First-principles data

180° domain wall on the (010) plane of Pca2_1 HfO2, tetragonal distortion pattern preserved, polar layers aligned, strain perpendicular to the polar axis of 0% along a and +3% along b | r2SCAN+rVV10 (remark: not checked against measurements; the functionals may have ended in unlike forms of the wall) | domain wall energy 344.2 mJ/m²